{"compound": "(0001) surface of β-Si₃N₄ bearing 6.0 NH₂ and 6.0 NH per nm², with 6.0 NH₂ per nm² replaced by Cl", "system": "one impact of a neutral 50 eV Ar atom, incident along the normal, aimed at a point 0.1 Å from the highest Si atom, on a line that passes 1.00 Å from Cl 1.7 Å above the top and 0.10 Å from Si 0.1 Å below the top, slab at 0 K", "method": "r²SCAN molecular dynamics", "remark": "one trajectory, not a mean", "energy of the most energetic N recoil in the target [eV]": 3.26, "energy of the most energetic H recoil in the target [eV]": 1.75, "energy of the most energetic Cl recoil in the target [eV]": 19.12}